crystal; space group; system; functional; result
Zr5Co; P4/mmm; [100]–[001] shear strain: +4.5%; PET-OMat-S (machine-learned potential); "total energy per atom referenced to zero strain 4.079 meV per atom; shearing stress (τ) 1.383 GPa"
Sc3AlN4; Pm-3m; -1.5% uniaxial strain along [001]; PET-OMAD-S (machine-learned potential); "total energy per atom referenced to zero strain 2.949 meV per atom; uniaxial stress (tension positive) -6.099 GPa"
wurtzite AlN; P63mc; -2.25% biaxial strain in the (11-20) plane; revTPSS; "total energy per atom referenced to zero strain 13.05 meV per atom; average in-plane stress (tensile positive) -8.675 GPa"
MgCdZnS3; R3m; -2% uniaxial deformation along [11-20]; r2SCAN; "total energy per atom referenced to zero strain 1.795 meV per atom; uniaxial stress (tension positive) -1.290 GPa"